Compound & Symmetry & Functional & Result \\
\hline
CsLuP2S6 & P-1 & r²SCAN+rVV10 & nearest neighbours (P–S) 2.02 Å; nearest neighbours (Lu–S) 2.63 Å; nearest neighbours (Cs–S) 3.47 Å \\
monoclinic Ag1 Cs1 O6 P2 & P2$_1$/c & r2SCAN & energy above hull 0.0 meV/atom; cohesive energy 4.82 eV/atom; density 4.02 g/cm³ \\
Sc2TaB6 & P6/mmm & r2SCAN & calculated band gap 0.0 eV \\
tetragonal Ag1 B1 Pd2 Pt1 & P4/mmm & r2SCAN & plasma frequency 2.72 eV; rms Fermi velocity 6.55 ×10⁵ m/s; resistivity times mean free path 45.6 ×10⁻¹⁶ Ω m²; lowest plasma frequency 2.34 eV; highest plasma frequency 2.89 eV; resistivity times mean free path along best axis 39.6 ×10⁻¹⁶ Ω m² \\
tetragonal Ag1 In1 Zr2 & I4/mmm & r2SCAN & states at the Fermi level 0.62 per eV per atom \\
rhombohedral Al2 Cl8 Na1 Tl1 & R$\bar{3}$ & r²SCAN+rVV10 & bulk over shear modulus 2.09; longitudinal sound speed 3.13 km/s; transverse sound speed 1.69 km/s; mean sound speed 1.89 km/s; Debye temperature 190 K; minimum lattice thermal conductivity 0.41 W/(m K) \\
monoclinic Au2 O4 Y1 & C2/c & r²SCAN shifted to the HSE06 gap & calculated onset above band gap 0.12 eV; onset of direct absorption at 10 per μm 2.03 eV; direct absorption at 589 nm 31 per μm; efficiency of an ideal solar cell 0.5 μm thick by direct absorption 20.0 % \\
triclinic Ca1 Fe4 O16 P4 & P$\bar{1}$ & r²SCAN+U & volume 14 Å³ per atom \\
rhombohedral Ca4 Mg3 & R$\bar{3}$ & r2SCAN & absorption of a small sphere in water (400 to 700 nm) 46 μm²/μm³; absorption of a small sphere in water (700 to 1350 nm) 4.6 μm²/μm³ \\
rhombohedral Ba1 Ge1 I6 O18 & R3 & r2SCAN & mean Bader charge (Ba) 1.73 e; mean Bader charge (Ge) 2.59 e; mean Bader charge (I) 2.71 e; mean Bader charge (O) -1.14 e \\
rhombohedral Cu7 Mg6 & R$\bar{3}$m & r2SCAN & resistivity times mean free path along worst axis 13.0 ×10⁻¹⁶ Ω m² \\
YMgSi3 & Cmcm & r2SCAN & volume 19 Å³ per atom \\
tetragonal Au1 Mg1 Mn2 N1 & P4/mmm & r2SCAN & permittivity at 633 nm (ε1) -0.27; permittivity at 633 nm (ε2) 12 \\
tetragonal Sm1 Zn12 & I4/mmm & r2SCAN & shear modulus 61.3 GPa; Young's modulus 151 GPa; Poisson ratio 0.23; density 7.83 g/cm³; hydrostatic bulk modulus 93.8 GPa; universal anisotropy index 0.18 \\
tetragonal Cu1 Ga4 Ti5 & P4/mmm & r2SCAN & states at the Fermi level 0.49 per eV per atom \\
rhombohedral Bi1 Ca2 O6 Sb1 & R3 & r2SCAN & shear modulus 52.9 GPa; Young's modulus 139 GPa; Poisson ratio 0.31; density 5.92 g/cm³; hydrostatic bulk modulus 116 GPa; universal anisotropy index 0.49 \\
orthorhombic O1 P1 Y2 & Pmmn & r2SCAN & unscreened plasma energy of free electrons 2.35 eV; least unscreened plasma energy over polarisations 0.23 eV; lowest plasmon 0.80 eV; interband onset 0.75 eV; width of clear window above plasmon 0.00 eV; sunlight absorbed by an opaque piece 68 % \\
Ag2Ga2TeSe3 & C2 & r²SCAN+rVV10 shifted to the HSE06 gap & refractive index at long wavelengths 2.78; electronic permittivity 7.75; refractive index at 589 nm 3.12; birefringence at long wavelengths 0.050; birefringence at 589 nm 0.125; onset of direct absorption at 1 per μm 1.53 eV \\
orthorhombic Ge2 Ni4 Sc2 Si2 Zr1 & Immm & r2SCAN & field gradient Vzz (Ge) -4.83 ×10²¹ V/m²; field gradient's asymmetry (Ge) 0.09; quadrupole coupling size (Ge) 22.9 MHz; highest NQR line (Ge) 3.82 MHz; field gradient Vzz (Si) 2.72 ×10²¹ V/m²; field gradient's asymmetry (Si) 0.41 \\
tetragonal B2 Mn5 Nb2 V1 & P4/mbm & r2SCAN & magnetic moment 0.6 μB per atom \\
tetragonal Co1 Nb4 Ni1 & P4/mcc & r2SCAN & quadrupole coupling size (Co) 7.59 MHz; highest NQR line (Co) 1.63 MHz; field gradient Vzz (Ni) 2.39 ×10²¹ V/m²; field gradient's asymmetry (Ni) 0.00; quadrupole coupling size (Ni) 9.35 MHz; highest NQR line (Ni) 4.67 MHz \\
rhombohedral Sb1 Te1 Y2 & R3m & r²SCAN+rVV10 & absorption of a small sphere in water (400 to 700 nm) 10 μm²/μm³; absorption of a small sphere in water (700 to 1350 nm) 8.3 μm²/μm³ \\
hexagonal Pd2 Rh1 Zn3 Zr3 & P$\bar{6}$2m & r2SCAN & colour CIELAB (L*) 78; colour CIELAB (a*) -1; colour CIELAB (b*) -1; colour CIELAB (C*) 2 \\
triclinic C$_{14}$H$_{13}$Cl$_2$NO$_3$ & P$\bar{1}$ & r²SCAN+rVV10 & distance to the next valence band 0.16 eV \\